a-InGaZnO4 (cooling rate 3 K/ps), In atom (neighbours O at 2.09, 2.09, 2.13, 2.14 and 2.21 Å; nearest metal Ga at 3.04 Å; 5.07 Å from the defect) at an O vacancy (charge +1; the missing O was bonded to 3 In and 1 Zn; nearest metals In at 2.1 Å, Zn at 2.2 Å, In at 2.6 Å, In at 3.1 Å and In at 3.3 Å) by HSE06 on r2SCAN geometries (remark: not checked against measurements; a learned potential made the glass; it may ionize in a larger cell; this method's Ga and In couplings were 30 to 70% too small in two measured radicals; the isotropic part lacks core polarization; this form is never the stable one in HSE06) => isotropic hyperfine constant A_iso of ¹¹⁵In 296 MHz, ¹¹⁵In HFCC (smallest-magnitude principal component) 292 MHz, intermediate-magnitude principal value of the ¹¹⁵In hyperfine tensor 293 MHz, principal value of A(¹¹⁵In) with the largest magnitude 303 MHz